According to HSE, interstitial Cl in rock-salt PbSe in Fm-3m (remark: the guest may have taken a host atom's site) has a closest chlorine–selenium distance, charge state +1 of 2.83 angstrom.